slab of hexagonal wurtzite Al0.67Sc0.33N(0001) in contact on both sides with the (0001) surface of short-circuited ruthenium electrodes, 8 cation planes thick, ordered alloy with zigzag chains of the rarer cation, hcp Ru strained to fit the film, abrupt single-domain model, at the interface that the polarization points away from; r2SCAN+rVV10 (remark: not checked against measurements); areal density of contacts from the film's Sc to the electrode's Ru: 13.3 per nm²; shortest length of contacts from the film's Sc to the electrode's Ru: 2.70 Å; mean length of contacts from the film's Sc to the electrode's Ru: 3.13 Å